- CsKCAs2 (Cm, no. 8), 3 + 3 superlattice: HSE06 hybrid DFT average distance between each K atom and its closest neighbour 3.059 Å, average distance between each Cs atom and its closest neighbour 3.345 Å